DFT results

The (110) surface plane of B2 YRh (Pm$\bar{3}$m, cubic) was studied in LDA, where its work function φ equals 3.8 eV. Within r²SCAN, the (111) surface plane of Zr-Zn-Ga compound Zr$_6$ZnGa (Pm$\bar{3}$, cubic) is found to have a work function φ of 3.5 eV. The (110) surface plane of Fe-Ni-Al compound FeNi$_5$Al$_2$ (Cmmm, orthorhombic) was studied in r²SCAN, where its work function φ equals 4.3 eV. Within r²SCAN, the (210) surface plane of V-Pd-Ga compound V$_6$PdGa (Pm$\bar{3}$, cubic) is found to have a work function φ of 4.1 eV. Within r²SCAN, the (112) surface plane of ordered Co$_3$Ge$_{0.5}$Si$_{0.5}$ (P4/mmm, tetragonal) is found to have a work function φ of 4.9 eV. Within r²SCAN, the (100) surface plane of calcium niobium oxide CaNbO$_3$ (Pnma, orthorhombic) is found to have a work function φ of 2.9 eV. Within r²SCAN, the (110) surface plane of Zr-Al compound Zr$_3$Al (Pm$\bar{3}$m, cubic) is found to have a work function φ of 3.9 eV. Within r²SCAN, the (01$\bar{1}$2) surface plane of titanium nitride Ti$_3$N$_2$ (R$\bar{3}$c, rhombohedral) is found to have a work function φ of 3.1 eV. The (102) surface plane of Mn-Fe-Al compound Mn$_2$FeAl$_3$ (P4/mmm, tetragonal) was studied in r²SCAN, where its work function φ equals 4.4 eV. The (130) surface plane of scandium zirconium oxide Sc$_2$ZrO (Cmmm, orthorhombic) was studied in r²SCAN+rVV10, where its work function φ equals 4.0 eV. The (30-31) surface of Co3Pd (P63/mmc) was studied in r²SCAN, where its work function φ equals 4.7 eV. The (10-10) surface of Zr6FeBi2 (P-62m) (no spin) was studied in LDA, where its work function φ equals 4.0 eV.